Simulation summary

[PBEsol] sillimanite (Al2SiO5) in Pnma, -3% biaxial strain in the (100) plane: electron effective mass = 0.43 m_e
[PBE] Sr2HfPbO6 in Amm2, on the lattice of Sr2HfTiO6: electron effective mass = 0.29 m_e
[revPBE+D3(BJ)] GeS2, sheet: electron effective mass = 0.31 m_e
[PBE] CaTiO3 in Amm2: electron effective mass = 0.80 m_e
[PBEsol] cubic PbHfO3: electron effective mass = 0.26 m_e
[PBE] LaScO3 in P3m1: electron effective mass = 1.04 m_e
[PBEsol] Ga2AlBN4 in Cm: electron effective mass = 0.32 m_e
[PBEsol] ZnSiO3 in Imm2: electron effective mass = 0.33 m_e